| formula | case | theory | remark | result |
|---|---|---|---|---|
| (001)-oriented polar orthorhombic ZrO2 (space group Pca2_1) between short-circuited titanium-terminated TiN(111) electrodes | 8 cation planes thick, rock-salt TiN strained to fit the film, abrupt single-domain model, polarization counted from cubic fluorite, with 1/2 F added for each outermost cation at its top interface | TASK on r2SCAN+rVV10 geometries | not checked against measurements; a band edge is near the Fermi level in r2SCAN+rVV10, so carriers may spill into the film; electrons in the film probably pin an interface's barrier | average electron barrier of the two contacts, poled up minus poled down 0.51 eV |
| short-circuited metal/ferroelectric/metal stack of wurtzite Al0.67Sc0.33N (0001) on Pt(111), topped by W(110) | 8 cation planes thick, ordered alloy with zigzag chains of the rarer cation, fcc Pt and bcc W strained to fit the film, abrupt single-domain model | PBEsol on r2SCAN+rVV10 geometries | not checked against measurements; an electrode reconstructed | average electron barrier of the two contacts, poled up minus poled down -0.01 eV; net energy change on reversing the polarization from down to up 1.85 J m⁻² |
| a shorted capacitor of polar (Pca21) Hf0.5Zr0.5O2 (001) between Si-ended CoSi2(001) electrodes | 8 cation planes thick, ordered alloy, fluorite-type CoSi2 strained to fit the film, abrupt single-domain model, polarization counted from cubic fluorite, with 1/2 O removed and 1/2 N added for each outermost cation at its top interface | PBEsol on r2SCAN+rVV10 geometries | not checked against measurements; the electrode is strained by up to 5.1% | average electron barrier of the two contacts, poled up minus poled down 0.27 eV; net energy change on reversing the polarization from down to up 0.14 J m⁻² |
| shorted metal-ferroelectric-metal structure of Pca2_1 HfO2(001) with Mo(110) as top and bottom electrodes | 8 cation planes thick, bcc Mo strained to fit the film, abrupt single-domain model, polarization counted from cubic fluorite, with 1/2 O removed and 1/2 N added for each outermost cation at its top interface | RPBE on r2SCAN+rVV10 geometries | not checked against measurements | average electron barrier of the two contacts, poled up minus poled down -0.52 eV; net energy change on reversing the polarization from down to up 0.10 J m⁻² |